First-principles data

[r²SCAN] tetragonal ordered Li2Te0.75S0.25 (I4/mmm, no. 139): density = 3.09 g/cm³, cohesive energy = 3.11 eV/atom
[r²SCAN] Hf6N5 (C2/m): density = 13.66 g/cm³, energy above competing phases = 39 meV/atom, cohesive energy = 7.39 eV/atom, states at Fermi level = 0.33 per eV per atom
[r²SCAN+U] K3MoO5 (P63mc): density = 2.77 g/cm³, energy above competing phases = 70 meV/atom
[PBEsol] GeSiB5 (C2): density = 3.44 g/cm³, energy above competing phases = 48 meV/atom
[r²SCAN] tetragonal Ga1 Hf2 Nb1 Os4 (P4/mmm, no. 123): density = 16.58 g/cm³, energy above competing phases = 45 meV/atom, cohesive energy = 7.31 eV/atom, states at Fermi level = 0.08 per eV per atom
[r²SCAN] tetragonal zirconium diphosphide (ZrP2) (I4/mcm, no. 140): density = 4.84 g/cm³, cohesive energy = 5.25 eV/atom, states at Fermi level = 0.14 per eV per atom [measured: ZrP2 (phase not stated): density = 5.1 g/cm³ (orthorhombic)]
[r²SCAN] orthorhombic Ga2 Ir1 O6 (Pnnm, no. 58): density = 7.36 g/cm³, energy above competing phases = 118 meV/atom, cohesive energy = 4.68 eV/atom, states at Fermi level = 0.37 per eV per atom
[r²SCAN] orthorhombic B10 N4 O9 (Amm2, no. 38): density = 1.87 g/cm³, energy above competing phases = 15 meV/atom, cohesive energy = 6.76 eV/atom
[r²SCAN] cubic Hf1 O3 Ra1 (Pm-3m, no. 221): density = 10.01 g/cm³, energy above competing phases = -55 meV/atom, cohesive energy = 6.84 eV/atom
[r²SCAN+U] monoclinic Co3 Cu1 Li4 Na1 O12 Si3 (Pc, no. 7): density = 3.68 g/cm³, energy above competing phases = 35 meV/atom
[r²SCAN] HfTa2Nb2W12Os2 (Cmmm): density = 17.76 g/cm³, energy above competing phases = 12 meV/atom, cohesive energy = 7.91 eV/atom, states at Fermi level = 0.34 per eV per atom
[r²SCAN] rhombohedral Nb5 Os2 W1 (R-3m, no. 166): density = 12.91 g/cm³, energy above competing phases = 9 meV/atom, cohesive energy = 7.30 eV/atom, states at Fermi level = 0.41 per eV per atom
[r²SCAN+rVV10] orthorhombic lithium dimolybdate (Li2Mo2O7) (Cmc21, no. 36): density = 4.25 g/cm³, energy above competing phases = 178 meV/atom, cohesive energy = 5.27 eV/atom
[r²SCAN] orthorhombic La1 Ru1 Si2 (Cmcm, no. 63): density = 6.40 g/cm³, energy above competing phases = 7 meV/atom, cohesive energy = 5.77 eV/atom, states at Fermi level = 0.38 per eV per atom
[r²SCAN+rVV10] trigonal Cs1 Hg6 Nb1 P13 (P-3, no. 147): density = 6.12 g/cm³, energy above competing phases = 217 meV/atom, cohesive energy = 2.76 eV/atom
[r²SCAN+rVV10] trigonal zinc(II) selenide (ZnSe) (P-3m1, no. 164): density = 4.31 g/cm³, energy above competing phases = 117 meV/atom, cohesive energy = 2.90 eV/atom [measured: ZnSe (F-43m): density = 5.26 g/cm³ (theoretical density), cohesive energy = 2.58 eV per atom (printed per chemical bond, four bonds per atom pair)]